{"compound": "GaPt2O6", "space_group": "P42/mnm, No. 136", "system": "(2 1 0) slab", "method": "PBEsol", "surface energy [J/m2]": 1.66}
{"compound": "AlMg2CaSrLiN4", "space_group": "P21/m, No. 11", "system": "(1 0 0) slab", "method": "r2SCAN", "surface energy [J/m2]": 1.29}
{"compound": "Ta16PtCa7O48", "space_group": "I4/mmm, No. 139", "system": "(1 1 0) slab", "method": "r2SCAN", "remark": "perhaps lowered by a distortion", "surface energy [J/m2]": 1.32}
{"compound": "ScMg2Si2", "space_group": "P4/mbm", "system": "(212) surface", "method": "r2SCAN", "surface energy [J/m2]": 1.05}
{"compound": "BaSrNiWO6", "space_group": "F-43m", "system": "(111) surface", "method": "r2SCAN", "remark": "may be polar", "surface energy [J/m2]": 1.59}
{"compound": "anti-Ruddlesden-Popper Sr4P2O", "space_group": "I4/mmm", "system": "(103) surface", "method": "r2SCAN+rVV10", "surface energy [J/m2]": 0.87}
{"compound": "Ir3Sn7", "space_group": "Im-3m", "system": "(321) surface", "method": "LDA", "surface energy [J/m2]": 1.05}
{"compound": "Al2Os2FeSc", "space_group": "P-3m1, No. 164", "system": "(0001) slab", "method": "r2SCAN", "surface energy [J/m2]": 2.16}
{"compound": "BeOsSi", "space_group": "Pnma, No. 62", "system": "(1 0 0) slab", "method": "r2SCAN", "surface energy [J/m2]": 1.52}
{"compound": "ordered Mg0.8Hg0.2S", "space_group": "I4/m, No. 87", "system": "(0 0 1) slab", "method": "r2SCAN+rVV10", "surface energy [J/m2]": 0.58}
{"compound": "Ti4Ir7Ge6", "space_group": "Im-3m", "system": "(310) surface", "method": "r2SCAN", "surface energy [J/m2]": 1.96}
{"compound": "Mg3Ga4O9", "space_group": "C2/m", "system": "(100) surface", "method": "r2SCAN", "surface energy [J/m2]": 0.88}
{"compound": "NiYSi3", "space_group": "Cmmm, No. 65", "system": "(1 1 1) slab, spin-restricted", "method": "r2SCAN", "surface energy [J/m2]": 1.52}
{"compound": "SnCa3O", "space_group": "R-3m, No. 166", "system": "(10-14) slab", "method": "r2SCAN", "remark": "may be polar", "surface energy [J/m2]": 1.00}
{"compound": "VO10N3", "space_group": "P21/c, No. 14", "system": "(0 1 1) slab", "method": "r2SCAN+rVV10", "surface energy [J/m2]": 0.13}
{"compound": "Be2GeTe4", "space_group": "I-42m, No. 121", "system": "(1 0 0) slab", "method": "r2SCAN+rVV10", "surface energy [J/m2]": 0.52}
{"compound": "CaCuI", "space_group": "P-3m1", "system": "(0001) surface", "method": "r2SCAN", "surface energy [J/m2]": 0.03}
{"compound": "W4Te11SeO48", "space_group": "P-1, No. 2", "system": "(1 -1 1) slab", "method": "r2SCAN", "surface energy [J/m2]": 1.20}
{"compound": "Dy15SbO24", "space_group": "R3, No. 146", "system": "(0001) slab", "method": "r2SCAN", "surface energy [J/m2]": 1.09}
{"compound": "C12As4N12BrF31", "space_group": "P1, No. 1", "system": "(1 0 -1) slab", "method": "r2SCAN+rVV10", "surface energy [J/m2]": 0.12}
{"compound": "HfBiLaCaO6", "space_group": "R3, No. 146", "system": "(01-12) slab", "method": "r2SCAN", "surface energy [J/m2]": 0.81}
{"compound": "PdRb2GeO4", "space_group": "P42/m, No. 84", "system": "(1 1 3) slab", "method": "r2SCAN", "remark": "may be polar", "surface energy [J/m2]": 0.76}
{"compound": "TiSc2N3", "space_group": "I4/mmm, No. 139", "system": "(0 0 1) slab", "method": "r2SCAN", "surface energy [J/m2]": 1.29}
{"compound": "TiAl3Ga5O14", "space_group": "P1, No. 1", "system": "(1 0 2) slab", "method": "PBEsol", "surface energy [J/m2]": 1.35}